Calculations on an Y2MgTe4(101) slab (space group Pnma, orthorhombic) with r²SCAN+rVV10 yield a surface energy γ of 0.55 J/m².
Calculations on a Hf2Zr5InC6Sb(0001) slab (space group P3m1, trigonal) with r²SCAN yield a surface energy γ of 0.21 J/m².
With GGA-PBEsol, we obtain for the (130) surface of Ag2Mg2AlV3O12 (space group Cc) (remark: perhaps lowered by a distortion) a surface energy γ of 0.75 J/m².
With r²SCAN, we obtain for a Sc2Pd6B(10-11) slab (space group R-3m, rhombohedral) a surface energy γ of 1.36 J/m².
Calculations on the (211) surface of SrBeF4 (space group Pnma) with r²SCAN yield a surface energy γ of 0.52 J/m².
Calculations on a Na3Co7O14(001) slab (space group Cm, monoclinic) with r²SCAN+U+rVV10 (remark: may be polar) yield a surface energy γ of 1.14 J/m².
With r²SCAN, we obtain for a ScW2N4(0001) slab (space group P-3m1, trigonal) a surface energy γ of 0.05 J/m².
With r²SCAN, we obtain for a RhPdBi6(100) slab (space group Pmmn, orthorhombic) a surface energy γ of 0.54 J/m².
With r²SCAN, we obtain for the (10-10) surface of Zn2Ti3O8 (space group P63mc) a surface energy γ of 1.16 J/m².
Calculations on a Tl2ThTe3(201) slab (space group Pnma, orthorhombic) with r²SCAN+rVV10 yield a surface energy γ of 0.30 J/m².
With r²SCAN, we obtain for a PbZrO3(001) slab (space group Pbam, orthorhombic) a surface energy γ of 0.81 J/m².
With r²SCAN, we obtain for the (01-18) surface of GdCu5In (space group R-3m) a surface energy γ of 1.47 J/m².
Calculations on a KBaScWO6(311) slab (space group F-43m, cubic) with GGA-PBEsol (remark: may be polar) yield a surface energy γ of 1.24 J/m².
With r²SCAN+rVV10, we obtain for a Zr15Ag2Hg2Sb(0001) slab (space group R-3c, rhombohedral) a surface energy γ of 1.95 J/m².
With r²SCAN+rVV10, we obtain for the (10-14) surface of ScInTe2 (space group R-3m) a surface energy γ of 0.41 J/m².
With r²SCAN, we obtain for the (20-1) surface of thortveitite (Sc2Si2O7) (space group C2/m) a surface energy γ of 1.12 J/m².
Calculations on a D022 NbNi3(112) slab (without spin polarization) with r²SCAN yield a surface energy γ of 2.41 J/m².
With r²SCAN, we obtain for a KZr2O2N(10-11) slab (space group P6_3mc, hexagonal) (remark: may be polar) a surface energy γ of 1.34 J/m².
Calculations on a BaZrO2Te(110) slab (space group P4mm, tetragonal) with r²SCAN yield a surface energy γ of 0.29 J/m².
With r²SCAN, we obtain for a CdZn(NH2)F3(102) slab (space group Pmn2_1, orthorhombic) a surface energy γ of 0.46 J/m².
With r²SCAN, we obtain for the (210) surface of cubic SrTiO3 (space group Pm-3m) a surface energy γ of 1.26 J/m².
With r²SCAN+rVV10, we obtain for a Tl6HgTcP8O16F16(11-1) slab (space group C2/m, monoclinic) (remark: perhaps lowered by a distortion) a surface energy γ of 0.23 J/m².
Calculations on a Hg2CdZnS4(101) slab (space group P222_1, orthorhombic) with r²SCAN yield a surface energy γ of 0.36 J/m².
Calculations on a Ca7BeMn8Te8O48(10-10) slab (space group P3, trigonal) with r²SCAN (remark: may be polar) yield a surface energy γ of 1.40 J/m².
Calculations on a Zr4MoGe3(211) slab (space group I4/mcm, tetragonal) with r²SCAN yield a surface energy γ of 1.91 J/m².
Calculations on a GeSb7(001) slab (space group Pm, monoclinic) with r²SCAN yield a surface energy γ of 0.15 J/m².
Calculations on a CsBa2AgHg2Te2Se2F2(010) slab (space group Cm, monoclinic) with r²SCAN+rVV10 yield a surface energy γ of 0.33 J/m².
With r²SCAN, we obtain for a GdAl(101) slab (space group Pbcm, orthorhombic) a surface energy γ of 1.20 J/m².
With r²SCAN+rVV10, we obtain for an InGa4As5(10-3) slab (space group P2_1, monoclinic) a surface energy γ of 0.71 J/m².
With r²SCAN+rVV10, we obtain for a TaOBr3(101) slab (space group C2/m, monoclinic) a surface energy γ of 0.15 J/m².
Calculations on a CoNi12Ga2Sb(111) slab (space group I4/mmm, tetragonal) with r²SCAN yield a surface energy γ of 1.72 J/m².
With r²SCAN, we obtain for a ZnIr2S4(001) slab (space group C2/m, monoclinic) (alt. termination) (remark: may be polar) a surface energy γ of 0.64 J/m².